[DFT-r2SCAN] Tm₄RhIn [F-43m, cubic]: volumetric mass density = 9.88 g cm⁻³, formation energy with respect to competing phases = -12 meV per atom, electronic density of states at the Fermi level N(EF) = 0.37 per eV per atom
[r²SCAN+rVV10] YSi2 [P6/mmm]: volumetric mass density = 4.24 g cm⁻³, formation energy with respect to competing phases = 91 meV per atom, cohesive energy = 5.24 eV per atom, electronic density of states at the Fermi level N(EF) = 0.61 per eV per atom; vs expt.: density = 4.265 g/cm³ (hexagonal, X-ray)
[DFT-r2SCAN] potassium lanthanum fluoride [P-6, hexagonal]: volumetric mass density = 4.55 g cm⁻³, cohesive energy = 5.40 eV per atom
[DFT-r2SCAN] NaSr₃SiS₃ [Pban, orthorhombic]: volumetric mass density = 3.19 g cm⁻³, formation energy with respect to competing phases = 31 meV per atom, cohesive energy = 4.33 eV per atom